* O2V(B): r²SCAN+U D_calc 4.04 g/cm3, total DOS at the Fermi energy 0.25 per eV per atom; vs experiment: density 4.05 g/cm³ (VO2(B))
* Sr2ZnMoO6 in I4/m: r2SCAN D_calc 5.79 g/cm3, decomposition energy (negative if stable) 0 meV per atom, E_coh 5.37 eV/atom